Simulation summary

Formula & Symmetry & Case & Functional & Calculated band gap E$_g$ [eV] \\
\hline
NbRuNiAl & I$\bar{4}$m2, tetragonal & at 6 GPa & DFT-HSE06 & 0.00 \\